First-principles data

- Be$_2$P$_4$SiSn (I$\bar{4}$): r2SCAN+rVV10 elastic shear modulus 63 GPa, tensile modulus 154 GPa